Simulation summary

(111) Ir$_3$Si$_7$ surface (space group Im$\bar{3}$m), terminated by a half layer of Si, with Ir$_3$Si$_3$ beneath, from the bulk band edges | r²SCAN | ionisation energy 4.8 eV
(100) double perovskite Cs$_2$KTbCl$_6$ surface, terminated by a half layer of Cs, with Cl beneath, from the bulk band edges | HSE (remark: 4f levels left out) | ionisation energy 7.1 eV
zinc-blende AlAs (space group F-43m), (110) surface, ending in AlAs over AlAs, from the bulk band edges | r²SCAN | ionisation energy 5.6 eV [experiment: AlAs (F-43m): ionisation energy = 6 eV]
(101) Ti$_2$Pd$_2$InBi surface (space group I$\bar{4}$2d), TiBi-terminated, with Pd and TiIn beneath, from the bulk band edges | HSE | ionisation energy 4.3 eV